{"formula": "LiAuI3", "sg": "P-1", "xc": "r2SCAN+rVV10", "quadrupole coupling size (Au) [MHz]": 427, "highest NQR line (Au) [MHz]": 214}
{"formula": "ZnAuBa", "sg": "P63/mmc, hexagonal", "xc": "r²SCAN", "quadrupole coupling size (Au) [MHz]": 346, "highest NQR line (Au) [MHz]": 173}
{"formula": "NiBa3O4", "sg": "R-3, rhombohedral", "xc": "r2SCAN+U", "quadrupole coupling size (Ni) [MHz]": 22.7, "highest NQR line (Ni) [MHz]": 11.3}
{"formula": "ScAuBaSe3", "sg": "P21/m, monoclinic", "xc": "r2SCAN+rVV10", "quadrupole coupling size (Au) [MHz]": 168, "highest NQR line (Au) [MHz]": 84.3}
{"formula": "Ir2LaP2", "sg": "I4/mmm, tetragonal", "xc": "r²SCAN", "quadrupole coupling size (Ir) [MHz]": 113, "highest NQR line (Ir) [MHz]": 56.4}
{"formula": "IrInBr6", "sg": "C2, monoclinic", "xc": "r2SCAN+rVV10", "quadrupole coupling size (Ir) [MHz]": 27.1, "highest NQR line (Ir) [MHz]": 14.8}
{"formula": "Sn4Pt3IrBa2", "sg": "P-4m2, tetragonal", "xc": "r²SCAN", "quadrupole coupling size (Ir) [MHz]": 38.0, "highest NQR line (Ir) [MHz]": 19.0}
{"formula": "IrNiCl6", "sg": "P-31c, trigonal", "xc": "r2SCAN+U+rVV10", "quadrupole coupling size (Ir) [MHz]": 62.0, "highest NQR line (Ir) [MHz]": 31.0}
{"formula": "ordered Ba3In0.5Al0.5", "sg": "I4/mmm, tetragonal", "xc": "r²SCAN", "quadrupole coupling size (Al) [MHz]": 2.47, "highest NQR line (Al) [MHz]": 0.740}
{"formula": "InAu2BaSe4", "sg": "I222, orthorhombic", "xc": "r2SCAN+rVV10", "quadrupole coupling size (Au) [MHz]": 302, "highest NQR line (Au) [MHz]": 151}
{"formula": "CuIrMg4", "sg": "I422, tetragonal", "xc": "r²SCAN", "quadrupole coupling size (Ir) [MHz]": 436, "highest NQR line (Ir) [MHz]": 218}
{"formula": "IrTiSr3O7", "sg": "I4mm, tetragonal", "xc": "r²SCAN", "quadrupole coupling size (Ir) [MHz]": 205, "highest NQR line (Ir) [MHz]": 103}